According to MS-PBEl, AgMg2Pt9 (P4/mmm) has a near-Fermi-level density of states (DOS, window half-width ≈ 0.4 eV) of 0.746 states/eV per atom.